Calculated properties

compound & system & method & remark & O 1s BE (vs. E$_{vac}$ of the adsorbate-free surface, one-point calibration to experiment) [eV] & O 1s BE shift from the substrate signal [eV] \\
\hline
dried a-SiO$_{2}$ with strained, exposed Si atoms and 1.4 free OH groups per nm² & surface O atom (bonded to 2 Si, and to Hf of the adsorbate; 1.0 Å below the adsorbate-free surface's top heavy atom; one of 2 alike) beside intact adsorbed HfF4, surface concentration Γ = 0.69 nm⁻² & PBEsol ΔSCF on r2SCAN+rVV10 geometries & its lab check passed, but had no case like this; one small patch, and a learned potential made the glass; the surface is metastable, as it has a lower form; partly dissociated, with a bond stretched by over 18%; at best metastable, as a reacted form is lower & 537.90 & -0.28 \\